First-principles data

β-Si3N4 [P63/m], Mg on Si's site next to Si on N's site, charge +1, on the N site with 3 Si at 1.73 Å by r²SCAN → Bader charge of one N atom 1.8 Å from the defect center -2.33 e, N Bader charge averaged over 2 atoms located 1.9 Å from the center of the defect -2.30 e, Bader charge of one Si atom 2.0 Å from the defect center 1.52 e, Bader charge of one Si atom 2.9 Å from the defect center 2.27 e, Bader charge of one N atom 2.9 Å from the defect center -2.31 e, Bader charge of one Si atom 3.0 Å from the defect center 2.25 e